| Compound | Symmetry | Case | expt. | Theory | Remark | Result |
|---|---|---|---|---|---|---|
| KClF6 | #166 | (11-20) biaxial strain, ε = -0.8% | - | HSE | - | computed bandgap 4.4 eV |
| Zr2WAg | #123 | - | - | r²SCAN | - | atomic volume 20 Å^3/atom |
| HfAuB4 | P6/mmm | - | - | LDA | - | electronic density of states near the Fermi level (within about 0.2 eV) 0.320 states/eV per atom |
| Mn13Fe3 | #38 | - | - | r²SCAN | doubtful | atomic volume 15 Å^3/atom |
| tolbachite (CuCl2) | C2/m | - | formation enthalpy = -218 kJ/mol, or -0.753 eV/atom (298 K) | LDA | - | E_form -0.7 eV atom⁻¹ |
| PAt3 | #148 | - | - | PET-MAD-S 1.6+D3(BJ) (machine-learned potential) | doubtful: it relaxed to a cell whose proportions differ from the given one's by over 8% | bulk modulus K 8 GPa |
| SbB3P3As | #8 | - | - | HSE | - | computed bandgap 0.0 eV |
| NbW2CrN2 | #99 | - | - | MACE-MPA-0 (machine-learned potential) | - | atomic volume 12 Å^3/atom |
| RhPt2AlGa | #65 | (100) biaxial strain, ε = -1.2% | - | r²SCAN | - | longest Al–neighbour distance in the first coordination sphere 2.580 Å; ε_zz (z normal to the (100) plane) 1.389 % |
| WV4 | #87 | (001) biaxial strain, ε = +2% | - | r²SCAN | - | electronic density of states near the Fermi level (within about 0.2 eV) 1.391 states/eV per atom; strain energy E_s 11.32 meV per atom; average in-plane normal stress (+ tensile, − compressive) 6.051 GPa |
| CdMgS2 | #122 | constrained to the PbMgS2 lattice | - | HSE | - | electron effective mass m* 0.22 m_e |
| SnReS4 | #12 | under 2 GPa | - | r2SCAN+rVV10 | doubtful: the run may have ended in a false, metastable or unconverged electronic or spin state | total magnetic moment per atom 0.2 μB/atom |